DFT results

VTiO4(010) slab in Imm2, #44, film 3.8 angstroms in thickness by PBEsol+DMFT -> max. long-lived d moment (PM state) 0.788 μ_B, largest instantaneous d-electron local moment 1.575 μ_B, quasi-particle mass in units of the bare band mass 4.398